When the reaction CCCH2CH2CHO* + O* → CCCH2CH2CO* + OH* on the Ir(100) surface is calculated with rev-vdW-DF2 (remark: not checked against measurements), the ΔE of reaction with adsorbates at infinite separation is -0.78 eV.
When the elementary step AlF2* → AlF* + F* at the Al/Ru-terminated (110) surface of RuAl is calculated with rev-vdW-DF2 (remark: this method puts whole depositions too far uphill), the ΔE of reaction with adsorbates at infinite separation is 0.42 eV.
When the reaction Co(iPr-amd)* → Co(CH3CH(CH3)NC(CH2)NCH(CH3)CH3)* + H* on Co/Si-terminated CoSi2(110) (iPr-amd: N,N'-diisopropylacetamidinate) is calculated with optB88-vdW//rev-vdW-DF2 (remark: this method puts whole depositions too far uphill), the ΔE of reaction with adsorbates at infinite separation is 0.53 eV.
We ran RPBE//rev-vdW-DF2 on dissociation of adsorbed CH2C(CH2)NH into CH2C(CH2)N* and H* on Al-terminated NiAl(100) (remark: not checked against measurements) and found that its ΔE of reaction with adsorbates at infinite separation is -0.63 eV.
When splitting of RhCl(CO)* into RhCl* and CO* on the (211) face of rhodium with preadsorbed oxygen at 15.0 × 10¹⁴ cm⁻² (1.07 nm² surface supercell) is calculated with optB88-vdW//rev-vdW-DF2 (remark: this method puts whole depositions too far uphill; the surface itself rearranges; the layer rearranges into a higher form than its reference, and a lower one may exist; an adsorbed state may be short-lived; the search may have missed a lower arrangement of the layer), the ΔE of reaction with adsorbates at infinite separation is 0.69 eV.
When adsorbed HCOOH splitting into adsorbed HCO and OH on Ru(10-15) predosed with 1.8 (Cp) per nm² (1.69 nm² surface supercell) is calculated with r2SCAN+rVV10//rev-vdW-DF2 (remark: not checked against measurements), the ΔE of reaction with adsorbates at infinite separation is -1.32 eV.
We ran RPBE//rev-vdW-DF2 on the reaction Al(acac)Cl2* → AlCl2* + acac* on Al/Cu-terminated θ-CuAl2(101) (acac: acetylacetonate) (remark: this method puts whole depositions too far uphill) and found that its ΔE of reaction with adsorbates at infinite separation is -0.19 eV.
When the etch step (*Ge)2GeF2 + H(g) → (*Ge)GeHF2 + *Ge• (H• breaking the Ge-Ge back bond; once the site has reacted with 1 F2) on Ge(111):F (1 F per top Ge) (1.25 nm² supercell) is calculated with HSE06-D3(BJ)//r2SCAN+rVV10 with a ωB97M-V cluster correction (remark: not checked against measurements; an adsorbed atom starts beneath the surface), the reaction energy ΔEr (product relative to isolated reactants) is -1.40 eV.
We ran optB88-vdW//rev-vdW-DF2 on the reaction Si2H6* → 2 SiH3* on Ni/Si-terminated NiSi(111) precovered with 1.7 CH2CHCH2 per nm² (1.16 nm² cell) (remark: not checked against measurements; an adsorbed state may be short-lived; it may split as it lands) and found that its ΔE of reaction with adsorbates at infinite separation is -1.35 eV.
We ran optB88-vdW//rev-vdW-DF2 on splitting of CH3OH* into CH3* and OH* on the (110) face of molybdenum with preadsorbed iodine at 6.2 × 10¹⁴ cm⁻² (1.12 nm² surface supercell) (remark: not checked against measurements) and found that its ΔE of reaction with adsorbates at infinite separation is -1.17 eV.
When the reaction O-H* + O-SiH(NMe2)2* → (O)2SiH(NMe2)* + HNMe2 (later ligand exchange; following O-H* + SiH(NMe2)3 → O-SiH(NMe2)2* + HNMe2; the grafted Si is bonded to one O of the surface) on OH- and H-passivated Si(100)-2×1 with one of each per dimer, lined up on opposite sides of the dimer row (1.18 nm² surface cell) is calculated with r2SCAN+rVV10 (remark: not checked against measurements; may be largely strain), the energy of reaction including desorption of the gaseous product is 0.38 eV, the ΔEr to the adsorbed state, before desorption is 0.04 eV and the energy change on desorption of the product molecule (adsorbed → gas) is 0.34 eV.
We ran RPBE//r2SCAN+rVV10 on the reaction SiHCl2* → SiCl2* + H* (decomposition of an adsorbed fragment; the group's H moves to a surface Ge atom that is two bonds from its site) at the two atoms of one dimer (Ge-SiHCl2 and Ge-H) on Ge-terminated Si(001)-(2×1), clean apart from the reaction site, with Ge as the top atomic layer (surface cell area 2.36 nm²) (remark: not checked against measurements; a bare dimer is flat rather than buckled in some state; the reference surface relaxed to a lower form) and found that its net energy change on reaction, ΔE is 1.00 eV and its ΔE_rxn, product at the best site found is -0.15 eV.
We ran r2SCAN+rVV10//rev-vdW-DF2 on the reaction Al(N(CH3)2)2I* → Al(N(CH3)2)I* + N(CH3)2* on Al-terminated D023-ZrAl3(110) (remark: this method puts whole depositions too far uphill) and found that its ΔE of reaction with adsorbates at infinite separation is -0.38 eV.
When the reaction Al(dmap)* → Al* + dmap* on Al-terminated Ni2Al3(10-11) (dmap: 1-dimethylamino-2-propoxide) is calculated with RPBE//rev-vdW-DF2 (remark: this method puts whole depositions too far uphill), the ΔE of reaction with adsorbates at infinite separation is -0.24 eV.
We ran HSE06-D3(BJ)//r2SCAN+rVV10 on the reaction O-GaMe2* + glycol → O-GaMe(OCH2CH2OH)* + CH4 (co-reactant's ligand exchange; following O-H* + GaMe3 → O-GaMe2* + CH4; the grafted Ga is bonded to one O and one OH of the surface) on α-cristobalite SiO2(101) surface with 4.9 single silanol groups/nm² (1.63 nm² surface cell) (remark: not checked against measurements) and found that its reaction energy after byproduct desorption, relative to the separated reactants is -0.78 eV, its reaction energy from separated reactants to separated products at the most favorable site found is -1.47 eV, its reaction energy from isolated reactants to adsorbed products (before desorption) is -1.00 eV and its energy change on desorption of the product molecule (adsorbed → gas) is 0.22 eV.
We ran rev-vdW-DF2 on the decomposition of SiHCH3* into SiCH3* and H* over Si/Ti-terminated TiSi2(131) in the C54 phase (lattice constants ordered a < b < c) (remark: not checked against measurements) and found that its ΔE of reaction with adsorbates at infinite separation is 0.08 eV.